Simulation summary

formula  space group  system  functional  remark  theoretical band gap [eV]  experiment
monoclinic Ga₂AlAsSe₃  Cm, no. 8  -  HSE06  -  1.25  -
monoclinic MgV₂S₆  C2/m, no. 12  +3% equibiaxial strain in (001), other strain components zero  TASK  -  1.08  -
hexagonal delafossite YCuO₂  -  -  HSE06  -  3.98  YCuO2 (phase not stated): optical gap 3.5 eV
Ti2WC2Si  P63mc  -  HSE06  -  0.00  -
orthorhombic ordered Mg₀.₂₅Hg₀.₇₅O  Pmmm, no. 47  -  HSE06  -  0.00  -
rhombohedral Ba₄As₂HBr  R-3m, no. 166  (0001) plane strained biaxially by +1.5%  DSH  -  2.59  -
monoclinic Sb₂Se₃  P2₁/m, no. 11  -  LC-ωPBE  doubtful  3.64  Sb2Se3 (phase not stated): band gap 1.2 eV (direct, approximate)
orthorhombic In₃Ga₂AlAs₆  C222, no. 21  -  HSE06  -  0.92  -
Ti4AgAl5  P4/mmm  -  HSE03  -  0.00  -
monoclinic La₂Ag₃Ga  Cm, no. 8  -  r²SCAN+SOC  -  0.00  -
cubic MgY₃C  Pm-3m, no. 221  at the lattice parameters of MgY₃O  SCAN+rVV10  -  0.00  -
rhombohedral Ti₂PdAl₃  R-3m, no. 166  -  WC  -  0.00  -